DFT results

Calculations on CuAu-type In0.5Ga0.5P (+2% biaxial strain in the (001) plane, other dimensions held) with GGA-PBE yield a calculated smallest direct gap of 0.772 eV. Experimentally, unstrained In0.5Ga0.5P (alloy, F-43m) has a band gap of 1.9 eV (298 K, direct, random alloy (disordered Ga/In)). Calculations on rock-salt SrO (at 6 GPa) with GGA-PBEsol yield a calculated smallest direct gap of 3.141 eV. As measured, SrO (NaCl structure, Fm-3m) at ambient pressure has a smallest direct gap of 5.79 eV (2 K, at X).